r2SCAN run on Cd16Au7Na6 (space group Fm-3m, No. 225) finished: heat of formation = -0.26 eV/atom
r2SCAN run on MnZn2 (space group I4/mmm) finished: first-neighbor distance r(Zn–Zn) = 2.67 angstrom, dNN(Mn–Zn) = 2.70 angstrom